First-principles data

Crystal, Space group, Case, Theory, Remark, Result
Co3Pd3GeSi2, P-6, -, DFT-PBE, -, density of states within about 0.2 eV of the Fermi level 0.918 states/eV per atom; spin polarisation near the Fermi level -53.32 %; largest spin moment on one atom 0.696 μB
Ni3Mg2P, R-3m, -, PW91, -, density of states within about 0.2 eV of the Fermi level 0.522 states/eV per atom
FeBi2RuO6, C2/m, -, vdW-DF-cx, -, density of states within about 0.2 eV of the Fermi level 0.662 states/eV per atom; spin polarisation near the Fermi level -30.45 %; largest spin moment on one atom 3.033 μB
Ce2CoAgIn, Pmc21, -2% biaxial strain in the (100) plane, DFT-PBE, -, "density of states within about 0.2 eV of the Fermi level 1.823 states/eV per atom; energy relative to the unstrained cell 4.961 meV/atom; mean in-plane stress, positive in tension -1.663 GPa"
CuCoMn2Sb2, R3m, -, DFT-PBE, -, density of states within about 0.2 eV of the Fermi level 0.280 states/eV per atom; spin polarisation near the Fermi level 98.04 %; largest spin moment on one atom 3.656 μB
InPd2Sb, Pmma, under biaxial strain of +1% in the (010) plane, DFT-PBEsol, -, density of states within about 0.2 eV of the Fermi level 0.480 states/eV per atom
RuMo, P4/mmm, -, DFT-PBEsol, -, density of states within about 0.2 eV of the Fermi level 1.023 states/eV per atom; mean Fermi velocity 6.224 10⁵ m/s
VTiP2, Imm2, under biaxial strain of +2.4% in the (010) plane, DFT-PBEsol, doubtful: the smearing may have much effect on the result, density of states within about 0.2 eV of the Fermi level 0.968 states/eV per atom; mean Fermi velocity 1.757 10⁵ m/s; largest spin moment on one atom 0.000 μB
PbTaS2, P63/mmc, -, r2SCAN+rVV10, doubtful, density of states within about 0.2 eV of the Fermi level 0.356 states/eV per atom
PtIrMo4Nb2, Pm, -0.8% [010] uniaxial strain, PW91, -, "density of states within about 0.2 eV of the Fermi level 1.154 states/eV per atom; energy relative to the unstrained cell 1.309 meV/atom; uniaxial stress, positive in tension -3.197 GPa"
Ru2SrBaO6, Imm2, under biaxial strain of +1% in the (001) plane, WC, -, density of states within about 0.2 eV of the Fermi level 0.503 states/eV per atom; spin polarisation near the Fermi level -8.68 %; largest spin moment on one atom 1.077 μB
Be3In, P-6m2, on the lattice of Be3Al, DFT-PBEsol, -, density of states within about 0.2 eV of the Fermi level 0.264 states/eV per atom; mean Fermi velocity 9.334 10⁵ m/s
AgO2, Cmcm, -, DFT-PBE, -, density of states within about 0.2 eV of the Fermi level 0.686 states/eV per atom
Ga4Ni3Pt, R3, under biaxial strain of +1% in the (0001) plane, DFT-PBEsol, -, density of states within about 0.2 eV of the Fermi level 0.333 states/eV per atom
CuAl2-type NiZr2, -, -, DFT-PBEsol, -, density of states within about 0.2 eV of the Fermi level 1.065 states/eV per atom
PdNi2, Immm, +1.5% uniaxial strain along [001], WC, -, density of states within about 0.2 eV of the Fermi level 1.728 states/eV per atom; mean Fermi velocity 2.262 10⁵ m/s; spin polarisation near the Fermi level -82.75 %; largest spin moment on one atom 0.773 μB